Computed values

We ran transition-state theory on RPBE with PBEsol's prefactor on a single Ag adatom at a B step (with a triangular microfacet) of Hf(0001) (remark: the same calculation in r2SCAN+rVV10 missed its lab check on barriers; only a scale, as the barrier is under 3 kT) and found that its rate per path of hopping on the terrace (100 °C) is 6.8e+10 s⁻¹, its rate per path of hopping on the terrace (250 °C) is 1.6e+11 s⁻¹ and its rate per path of hopping on the terrace (400 °C) is 2.6e+11 s⁻¹.
We ran transition-state theory on RPBE with r2SCAN+rVV10's prefactor on a single Al adatom at an A step (with a square microfacet) of Ag(111) (remark: the same calculation in r2SCAN+rVV10 missed its lab check on barriers; the adatom is metastable, as it's lower once it enters or rearranges the surface; only a scale, as the barrier is under 3 kT) and found that its rate per path of hopping on the terrace (25 °C) is 5.8e+11 s⁻¹, its rate per path of hopping on the terrace (100 °C) is 7.9e+11 s⁻¹, its rate per path of hopping on the terrace (250 °C) is 1.1e+12 s⁻¹ and its rate per path of hopping on the terrace (400 °C) is 1.4e+12 s⁻¹.
When Zn/W(110), single adatom at a close-packed step is calculated with transition-state theory on PBEsol with r2SCAN+rVV10's prefactor (remark: the same calculation in r2SCAN+rVV10 missed its lab check on barriers), the rate per path of hopping on the terrace (25 °C) is 1.6e+07 s⁻¹, the rate per path of hopping on the terrace (100 °C) is 1.7e+08 s⁻¹, the rate per path of hopping on the terrace (250 °C) is 2.5e+09 s⁻¹ and the rate per path of hopping on the terrace (400 °C) is 1.1e+10 s⁻¹.
When a single Pd adatom at an A step (with a square microfacet) of Ni(111) is calculated with transition-state theory on r2SCAN+rVV10 with RPBE's prefactor (remark: this method missed its lab check on barriers; only a scale, as the barrier is under 3 kT), the rate per path of hopping on the terrace (250 °C) is 1.6e+11 s⁻¹ and the rate per path of hopping on the terrace (400 °C) is 2.7e+11 s⁻¹.
When a single Ag adatom at a close-packed step of Ir(100) is calculated with transition-state theory on PBEsol with r2SCAN+rVV10's prefactor (remark: the same calculation in r2SCAN+rVV10 missed its lab check on barriers), the rate per path of hopping on the terrace (25 °C) is 2500 s⁻¹, the rate per path of hopping on the terrace (100 °C) is 160000 s⁻¹, the rate per path of hopping on the terrace (250 °C) is 1.8e+07 s⁻¹ and the rate per path of hopping on the terrace (400 °C) is 2.4e+08 s⁻¹.
We ran transition-state theory on RPBE with PBEsol's prefactor on Rh/Rh(111), single adatom at an A-type step with alternating Rh and Zn edge atoms (remark: the same calculation in r2SCAN+rVV10 missed its lab check on barriers; the added element's arrangement is assumed; the prefactor is assumed, and may be tenfold off; only a scale, as the barrier is under 3 kT) and found that its rate per path of hopping on the terrace (400 °C) is 5e+11 s⁻¹.
We ran transition-state theory on PBEsol on Bi/Nb(110), single adatom at a close-packed step (remark: the same calculation in r2SCAN+rVV10 missed its lab check on barriers) and found that its rate per path of hopping on the terrace (25 °C) is 1.9e+07 s⁻¹, its rate per path of hopping on the terrace (100 °C) is 1.7e+08 s⁻¹, its rate per path of hopping on the terrace (250 °C) is 2.2e+09 s⁻¹ and its rate per path of hopping on the terrace (400 °C) is 8.8e+09 s⁻¹.
When a single Pt adatom at a B step (with a triangular microfacet) of Ti(0001) is calculated with transition-state theory on RPBE with PBEsol's prefactor (remark: the same calculation in r2SCAN+rVV10 missed its lab check on barriers), the rate per path of hopping on the terrace (25 °C) is 2e+09 s⁻¹, the rate per path of hopping on the terrace (100 °C) is 8.1e+09 s⁻¹, the rate per path of hopping on the terrace (250 °C) is 4e+10 s⁻¹ and the rate per path of hopping on the terrace (400 °C) is 9.7e+10 s⁻¹.
When an adsorbed Rh monomer at a type-B step (triangular microfacet) on Au(111) is calculated with transition-state theory on r2SCAN+rVV10 (remark: this method missed its lab check on barriers; the adatom is metastable, as it's lower once it enters or rearranges the surface; functionals disagree on its spin), the rate per path of hopping on the terrace (25 °C) is 2.3e+10 s⁻¹ and the rate per path of hopping on the terrace (100 °C) is 5.7e+10 s⁻¹.
We ran transition-state theory on PBEsol on a single Pd adatom at a B step (with a triangular microfacet) of Ru(0001) (remark: the same calculation in r2SCAN+rVV10 missed its lab check on barriers) and found that its rate per path of hopping on the terrace (25 °C) is 6e+08 s⁻¹, its rate per path of hopping on the terrace (100 °C) is 3.1e+09 s⁻¹, its rate per path of hopping on the terrace (250 °C) is 2e+10 s⁻¹ and its rate per path of hopping on the terrace (400 °C) is 5.6e+10 s⁻¹.
We ran transition-state theory on RPBE with PBEsol's prefactor on an adsorbed Mg monomer at a type-B step (triangular microfacet) on Pd(111) (remark: the same calculation in r2SCAN+rVV10 missed its lab check on barriers; the slab's magnetism may be an artefact; only a scale, as the barrier is under 3 kT) and found that its rate per path of hopping on the terrace (100 °C) is 2.4e+11 s⁻¹, its rate per path of hopping on the terrace (250 °C) is 4.9e+11 s⁻¹ and its rate per path of hopping on the terrace (400 °C) is 7.3e+11 s⁻¹.